Simulation summary

At the PBEsol level, a neutral Sn vacancy (4-fold site) in BaSn4Sb2 [R-3m] (28-atom cell) shows an average outward displacement of the defect's nearest neighbors of -0.129 Å and a maximum atomic displacement in the host lattice of 0.314 Å.
According to r2SCAN, a neutral Ga vacancy (site 1 of 2) in Ga4GeSiO10 [P-1] (32-atom cell) (remark: doubtful: the cell, or its vacuum, may be too small for this result) has an average outward displacement of the defect's nearest neighbors of 0.095 Å and a maximum atomic displacement in the host lattice of 0.239 Å.
According to r2SCAN, a neutral iridium vacancy in BaIr₂Ga₉ [P6/mmm] (24-site supercell) (remark: doubtful: the result may have an error that comes from the set-up or the analysis) has an average outward displacement of the defect's nearest neighbors of -0.221 Å.
At the r2SCAN level, a neutral Al vacancy (next to 3 As and 1 P) in GaAl3PAs3 [Amm2] (64-atom cell) shows an average outward displacement of the defect's nearest neighbors of -0.123 Å and a maximum atomic displacement in the host lattice of 0.168 Å.
According to r2SCAN, a neutral Al vacancy (site 3 of 3) in AgAl5 [P4/mmm] (24-atom cell) has an average outward displacement of the defect's nearest neighbors of -0.031 Å and a maximum atomic displacement in the host lattice of 0.071 Å.
According to PBEsol, neutral antisite nickel on the rhodium sublattice (site 1 of 3) in Rh₅Ni₂ [I4/mmm] (35-site supercell) has an average outward displacement of the defect's nearest neighbors of -0.015 Å and a maximum atomic displacement in the host lattice of 0.016 Å.
At the r2SCAN level, a neutral oxygen vacancy in Ba₄Bi₂O [P2₁/m] (28-site supercell) shows an average outward displacement of the defect's nearest neighbors of 0.146 Å and a maximum atomic displacement in the host lattice of 0.223 Å.
At the r2SCAN level, a neutral aluminum vacancy (14-fold site) in Ru₃CoNi₂Al₆ [I4/mmm] (24-site supercell) shows an average outward displacement of the defect's nearest neighbors of -0.028 Å and a maximum atomic displacement in the host lattice of 0.097 Å.
According to r2SCAN, neutral antisite hafnium on the zinc sublattice in Hf₄ZnInC₂ [P-6m2] (32-site supercell) has an average outward displacement of the defect's nearest neighbors of 0.022 Å and a maximum atomic displacement in the host lattice of 0.239 Å.
According to r2SCAN, a neutral gallium vacancy (site 4 of 4) in In₂Ga₄PAs₅ [P3m1] (36-site supercell) has an average outward displacement of the defect's nearest neighbors of -0.583 Å and a maximum atomic displacement in the host lattice of 2.168 Å.
At the r2SCAN level, neutral antisite ruthenium on the aluminum sublattice in TiRu₃Al₂ [P4/mmm] (24-site supercell) shows an average outward displacement of the defect's nearest neighbors of 0.006 Å and a maximum atomic displacement in the host lattice of 0.041 Å.
At the HSE06 level, neutral antisite phosphorus on the sulfur sublattice in Cs₂Al₂P₂S [C2/m] (35-site supercell) shows an average outward displacement of the defect's nearest neighbors of 0.045 Å and a maximum atomic displacement in the host lattice of 0.154 Å.
According to r2SCAN, a neutral gallium vacancy in SrAuZnGa₂ [I-4m2] (25-site supercell) has an average outward displacement of the defect's nearest neighbors of -0.246 Å and a maximum atomic displacement in the host lattice of 0.353 Å.
At the r2SCAN level, a neutral Sc vacancy in ScPtPd2 [P4/mmm] (32-atom cell) shows an average outward displacement of the defect's nearest neighbors of -0.028 Å and a maximum atomic displacement in the host lattice of 0.040 Å.
At the r2SCAN level, a neutral manganese vacancy in Sc₂MnAgC [P4/mmm] (30-site supercell) (remark: not the ground state) shows an average outward displacement of the defect's nearest neighbors of 0.014 Å and a maximum atomic displacement in the host lattice of 0.044 Å.
At the r2SCAN level, neutral antisite chlorine on the astatine sublattice in La₂Cl₅At [Pm] (32-site supercell) shows an average outward displacement of the defect's nearest neighbors of -0.034 Å and a maximum atomic displacement in the host lattice of 0.116 Å.
At the r²SCAN+D3(BJ) level, a neutral carbon vacancy (3-fold site) in CoC₄N₂H₈O₄ [C2/m] (38-site supercell) shows an average outward displacement of the defect's nearest neighbors of -1.108 Å and a maximum atomic displacement in the host lattice of 1.327 Å.
According to r2SCAN, a neutral yttrium vacancy in Mg₃Y₂Cu [R-3m] (24-site supercell) has an average outward displacement of the defect's nearest neighbors of 0.062 Å and a maximum atomic displacement in the host lattice of 0.344 Å.
According to r2SCAN, a neutral germanium vacancy in Nb₂Ge [I4/mcm] (24-site supercell) has an average outward displacement of the defect's nearest neighbors of -0.092 Å and a maximum atomic displacement in the host lattice of 0.124 Å.
At the r2SCAN level, a neutral ruthenium vacancy in Y₅RuIn₄ [P4/mmm] (40-site supercell) shows an average outward displacement of the defect's nearest neighbors of 0.009 Å and a maximum atomic displacement in the host lattice of 0.035 Å.
According to r2SCAN, a neutral nickel vacancy (site 2 of 3) in Ca₂MnNi₄As₃ [P-4m2] (30-site supercell) (remark: not the ground state) has an average outward displacement of the defect's nearest neighbors of 0.012 Å and a maximum atomic displacement in the host lattice of 0.084 Å.
According to r2SCAN, neutral antisite titanium on the aluminum sublattice in LaTiAlGe₂ [I-4m2] (25-site supercell) has an average outward displacement of the defect's nearest neighbors of -0.003 Å and a maximum atomic displacement in the host lattice of 0.043 Å.
According to r2SCAN, a neutral antimony vacancy (site 2 of 2) in AgAu₂InSb₂ [P-4m2] (24-site supercell) has an average outward displacement of the defect's nearest neighbors of 0.047 Å and a maximum atomic displacement in the host lattice of 0.818 Å.
At the r2SCAN level, a neutral vanadium vacancy (next to 2 Rh and 6 V) in V₇Rh [Im-3m] (32-site supercell) shows an average outward displacement of the defect's nearest neighbors of -0.057 Å and a maximum atomic displacement in the host lattice of 0.064 Å.